| formula | space group | functional | result |
|---|---|---|---|
| LaAgSi | I41md | r²SCAN | ρ 6.38 g/cm3; E_hull (compound itself excluded from the hull) 52 meV per atom; cohesive energy Ec 4.39 eV/atom; density of states at the Fermi energy 0.69 per eV per atom |
| AcMg3 | Fm-3m | GGA-PBE | net magnetic moment μ 0.0 μ_B/atom |